Si (silicon) (Fd3̄m), Si-site As impurity at the 30-degree Shockley partial dislocation, Burgers vector 1/6⟨112⟩, line along ⟨110⟩, glide plane (111), core structure: glide set, with its core atoms paired along the line, one defect per 15.4 Å of line by r2SCAN → nearest-neighbor distance of As in bulk, q = +1 2.42 Å, Lowdin charge of As, bulk defect in charge state +1 0.04 e